* Sr₁₀Si₁₀O (No. 12), Ca atom occupying a Sr lattice site (14-fold site), on 1 of 20 sublattice sites: DFT-PBEsol substitution energy -0.50 eV